First-principles data

- α-quartz SiO2(0001) with 9.7 F per nm², etch step (*O)2SiF2 + HF(g) + NH3(g) → (*O)SiF3 + *OH + NH3(g) (HF breaking the Si-O back bond, with NH3 as the proton's relay), 1.44 nm² cell: HSE06-D3(BJ)//r²SCAN+rVV10 with a ωB97M-V cluster correction (remark: r2SCAN+rVV10 missed its lab check on barriers; a barrierless path may exist; a higher saddle may lie on the way; the saddle covers only a later part of the step; the saddle covers only part of the step) reverse activation barrier with respect to the adsorbed final state 0.14 eV
- m-HfO$_2$, F–Ca complex (F$_{\mathrm{i}}$–Ca$_{\mathrm{Hf}}$), M$_{tot}$ = 1 μ_B at q = -2, M$_{tot}$ = 0 μ_B at q = -3, metastable state at q = -2: DFT-r2SCAN (remark: one charge is never the lowest (negative U); such barriers missed their lab check, and real ones can be far lower) E$_b$,n (classical, CC diagram, q = -2 before capture) 0.45 eV